{"compound": "vacancy-ordered double perovskite rubidium hexaiodoplatinate(110)", "system": "terminated by 2 I, with Rb2PtI2 beneath, from the bulk band edges", "method": "r²SCAN+rVV10", "electron affinity (EA) [eV]": 5.54}